Computed values

[PET-OMat-S (machine-learned potential)] monoclinic CsNbRb2Se3Te (Cm), +3% uniaxial strain along [010] (remark: without LO-TO splitting): highest-frequency Γ mode without LO–TO splitting = 308 1/cm
[GGA-PBEsol] palmierite-type strontium orthovanadate: frequency of the lowest Γ-point optical mode (negative values denote imaginary frequencies) = -76.95 1/cm, mean clamped-ion dielectric constant = 3.913, mean long-wavelength refractive index = 1.978, Δn (ne − no) = 0.012
[GGA-PBEsol] pyrite-type silicon(IV) oxide, at 6 GPa: frequency of the lowest Γ-point optical mode (negative values denote imaginary frequencies) = 325.0 1/cm, mean clamped-ion dielectric constant = 4.018, mean long-wavelength refractive index = 2.004, Δn (ne − no) = 0.000 [experiment: SiO2 (amorphous) at ambient pressure: refractive index 1.46 (infrared); SiO2 (quartz (amethyst), P3121) at ambient pressure: size of the birefringence 0.009 (single crystal); SiO2 (α-quartz, P3121) at ambient pressure: electronic permittivity 2.4]
[GGA-PBEsol] cubic Ba-Au compound BaAu5 (F-43m): E_form = -0.36 eV per atom